Simulation summary

formula  space group  functional  result
Zr2Rh3Ga9  Cmcm  DFT-r2SCAN  orbital-resolved DOS at E_F for Zr 4d (eV⁻¹ per Zr atom) 0.68; orbital-resolved DOS at E_F for Rh 4d (eV⁻¹ per Rh atom) 0.15; orbital-resolved DOS at E_F for Ga 4s (eV⁻¹ per Ga atom) 0.008; orbital-resolved DOS at E_F for Ga 4p (eV⁻¹ per Ga atom) 0.058
Ho6CoBi2  P-62m  r²SCAN+rVV10  orbital-resolved DOS at E_F for Ho 5d (eV⁻¹ per Ho atom) 0.65; orbital-resolved DOS at E_F for Co 3d (eV⁻¹ per Co atom) 0.30; orbital-resolved DOS at E_F for Bi 6s (eV⁻¹ per Bi atom) 0.008; orbital-resolved DOS at E_F for Bi 6p (eV⁻¹ per Bi atom) 0.075
Sc6CrS8  I4/mmm  DFT-r2SCAN  orbital-resolved DOS at E_F for Sc 3d (eV⁻¹ per Sc atom) 0.67; orbital-resolved DOS at E_F for Cr 3d (eV⁻¹ per Cr atom) 0.12; orbital-resolved DOS at E_F for S 3p (eV⁻¹ per S atom) 0.050
BaLaAg10  Pmmm  DFT-r2SCAN  orbital-resolved DOS at E_F for Ba 5d (eV⁻¹ per Ba atom) 0.74; orbital-resolved DOS at E_F for La 5d (eV⁻¹ per La atom) 1.46; orbital-resolved DOS at E_F for La 4f (eV⁻¹ per La atom) 0.098; orbital-resolved DOS at E_F for Ag 4d (eV⁻¹ per Ag atom) 0.060
YScAs  I4/mmm  DFT-r2SCAN  orbital-resolved DOS at E_F for Y 4d (eV⁻¹ per Y atom) 1.20; orbital-resolved DOS at E_F for Sc 3d (eV⁻¹ per Sc atom) 1.12; orbital-resolved DOS at E_F for As 4s (eV⁻¹ per As atom) 0.009; orbital-resolved DOS at E_F for As 4p (eV⁻¹ per As atom) 0.063
ZrTi  Pmc21  DFT-r2SCAN  orbital-resolved DOS at E_F for Zr 4d (eV⁻¹ per Zr atom) 0.60; orbital-resolved DOS at E_F for Ti 3d (eV⁻¹ per Ti atom) 0.73
LaNi2SnAs  P4/nmm  DFT-r2SCAN  orbital-resolved DOS at E_F for La 5d (eV⁻¹ per La atom) 0.67; orbital-resolved DOS at E_F for La 4f (eV⁻¹ per La atom) 0.092; orbital-resolved DOS at E_F for Ni 3d (eV⁻¹ per Ni atom) 0.77; orbital-resolved DOS at E_F for Sn 5s (eV⁻¹ per Sn atom) 0.040; orbital-resolved DOS at E_F for Sn 5p (eV⁻¹ per Sn atom) 0.48; orbital-resolved DOS at E_F for As 4s (eV⁻¹ per As atom) 0.074
HfNb2AlC2  P6_3/mmc  DFT-r2SCAN  orbital-resolved DOS at E_F for Hf 5d (eV⁻¹ per Hf atom) 0.16; orbital-resolved DOS at E_F for Nb 4d (eV⁻¹ per Nb atom) 0.51; orbital-resolved DOS at E_F for Al 3p (eV⁻¹ per Al atom) 0.066; orbital-resolved DOS at E_F for C 2p (eV⁻¹ per C atom) 0.11
Sc3Rh2Zn  P4/mmm  DFT-r2SCAN  orbital-resolved DOS at E_F for Sc 3d (eV⁻¹ per Sc atom) 0.42; orbital-resolved DOS at E_F for Rh 4d (eV⁻¹ per Rh atom) 0.25; orbital-resolved DOS at E_F for Zn 3d (eV⁻¹ per Zn atom) 0.011
Ni2Al  Pnma  DFT-r2SCAN  orbital-resolved DOS at E_F for Ni 3d (eV⁻¹ per Ni atom) 0.70; orbital-resolved DOS at E_F for Al 3p (eV⁻¹ per Al atom) 0.27
Ge13Si18P  Pm  DFT-r2SCAN  orbital-resolved DOS at E_F for Ge 4s (eV⁻¹ per Ge atom) 0.024; orbital-resolved DOS at E_F for Ge 4p (eV⁻¹ per Ge atom) 0.040; orbital-resolved DOS at E_F for Si 3p (eV⁻¹ per Si atom) 0.060; orbital-resolved DOS at E_F for P 3p (eV⁻¹ per P atom) 0.16
CuCo2Cr6Se12  C2/m  DFT-r2SCAN  orbital-resolved DOS at E_F for Cu 3d (eV⁻¹ per Cu atom) 0.52; orbital-resolved DOS at E_F for Co 3d (eV⁻¹ per Co atom) 0.13; orbital-resolved DOS at E_F for Cr 3d (eV⁻¹ per Cr atom) 0.12; orbital-resolved DOS at E_F for Se 4p (eV⁻¹ per Se atom) 0.26